atomic oxygen on the Rh monolayer supported on Os(0001) at a strain of +1.6%
functional: r2SCAN (our DFT code)
O chemisorption energy at 1/4 ML: -2.05 eV
work function shift at 1/4 ML coverage: 0.52 eV

O adsorbed on monolayer Pd on Pt(111) after exposure to 30 L of O2 at 200 K
functional: r2SCAN (VASP)
differential O adsorption energy at the final coverage: -1.45 eV
integral adsorption energy per O atom: -1.38 eV

As substituting for Si on the film side of the interface between Si and amorphous Ti0.50Si0.50 (sample 4, site 1, coordinated by 1 Ti and 3 Si)
functional: HSE06+SOC
E_seg relative to the bulk: -0.88 eV
change in electron Schottky barrier height: -0.036 eV

sample 23 of the contact of amorphous Ti0.50Si0.50 on silicon with Si replaced by B at plane 3, site 1 (4 Si neighbours)
functional: r2SCAN meta-GGA
V_doped − V_undoped: -10.5 Å3
residual energy (dopant removed): 0.00012 eV
residual volume change after dopant removal (absolute value): 0.077 Å3

Sb for Si in plane 1 (site 1, with 2 Ge and 2 Si as neighbours) at a contact of amorphous Ti0.33(Si,Ge)0.67 on Si0.5Ge0.5, sample 2
functional: HSE06+SOC
E_seg relative to the bulk: -1.03 eV
change in electron Schottky barrier height: -0.299 eV

(10-13) grain boundary in ruthenium where O occupies void 1, C replaces the host atom at the spacious site and S replaces the one at the compressed site
functional: r2SCAN (our DFT code, on a learned potential's structure)
specific resistance: 1.274 fΩ m²

C in a void of the film (site 2, with 1 Ti as neighbours) at a contact of amorphous Ti0.50Si0.50 on Si, sample 4
functional: HSE06+SOC
E_seg relative to the bulk: -1.07 eV
change in electron Schottky barrier height: 0.260 eV

Σ5(210) GB in Mo with interstitial O at site 1
functional: r2SCAN (our DFT code, on a learned potential's structure, mesh ang: 32)
per-defect segregation energy: -2.97 eV